According to DFT (PBEsol), orthorhombic TiMo (Cmmm) has a longest distance from Mo to its first shell of neighbours of 3.141 Å.

At the rev-vdW-DF2 level, orthorhombic ordered W<sub>0.25</sub>Mo<sub>0.75</sub>Te<sub>2</sub> (Pmm2) (+1% uniaxial deformation along [001]) shows a longest distance from Mo to its first shell of neighbours of 2.741 Å and a mean transverse strain of -0.224 %.

According to DFT (PBEsol), monoclinic HfZrMo<sub>2</sub>C<sub>4</sub> (C2/m) (-0.8% (001) biaxial strain) has a longest distance from Mo to its first shell of neighbours of 2.256 Å and a strain normal to the (001) plane of 0.696 %.

At the DFT (PBE) level, orthorhombic La<sub>2</sub>WMoN<sub>6</sub> (Pmm2) (under 10 GPa pressure) shows a longest distance from Mo to its first shell of neighbours of 1.792 Å and a change in volume of -9.704 %.

According to DFT (PBEsol), orthorhombic TiMoCSn (Pmm2) (under 1.5 GPa pressure) has a longest distance from Mo to its first shell of neighbours of 1.963 Å and a change in volume of -1.593 %.

According to DFT (r2SCAN), NbW2Mo (Pm) (at 4 GPa) has a longest distance from Mo to its first shell of neighbours of 2.778 Å and a change in volume of -1.422 %.

According to DFT (r2SCAN), MoPtNiAl3 (Amm2) (+2.4% uniaxial strain along [100]) has a longest distance from Mo to its first shell of neighbours of 2.942 Å and a mean transverse strain of -0.834 %.

According to PBE+D3(BJ), monoclinic ordered W<sub>0.5</sub>Mo<sub>0.5</sub>Te<sub>2</sub> (P2<sub>1</sub>/m) (+0.8% (001) biaxial strain) has a longest distance from Mo to its first shell of neighbours of 2.896 Å and a strain normal to the (001) plane of -0.807 %.

At the DFT (r2SCAN) level, orthorhombic ordered W<sub>0.5</sub>Mo<sub>0.5</sub>O<sub>3</sub> (Imma) (+0.5% (100) biaxial strain) shows a longest distance from Mo to its first shell of neighbours of 1.906 Å and a strain normal to the (100) plane of -0.065 %.

According to DFT (PBEsol), orthorhombic TiMoCo (Ima2) has a longest distance from Mo to its first shell of neighbours of 3.126 Å.

At the DFT (PBEsol) level, monoclinic ordered W<sub>0.25</sub>Mo<sub>0.75</sub> (P2/m) (+4.5% uniaxial deformation along [100]) shows a longest distance from Mo to its first shell of neighbours of 2.835 Å and a mean transverse strain of -1.313 %.

At the DFT (PBE) level, Ti4MoCN4 (Imm2) ([010] axis strained uniaxially by +0.75%) shows a longest distance from Mo to its first shell of neighbours of 2.185 Å and a mean transverse strain of -0.134 %.